Computed values

reactant complex of the gas-phase abstraction Sc(Me-amd)Cp2 + OH → Sc(CH3NC(CH2)NCH3)Cp2 + H2O, doublet; Me-amd: N,N'-dimethylacetamidinate
functional: PW6B95-D3(BJ)//ωB97X-D3(BJ)
remark: not checked against measurements
enthalpy relative to the separated reactants at 298 K: -35.2 kJ mol⁻¹

post-reaction complex of the gas-phase protolysis Ta(CH3O)5 + HCl → Ta(CH3O)4Cl + CH3OH, singlet state
functional: ωB97M-V//ωB97X-D3(BJ)
remark: not checked against measurements
enthalpy relative to the separated reactants at 298 K: -100.1 kJ mol⁻¹